{"formula": "monoclinic ZrHfO4", "sg": "P2_1/m, No. 11", "case": "(010)-oriented surface, 3.6 Å thick film", "xc": "HSE06@PBE", "calculated band gap [eV]": 5.44}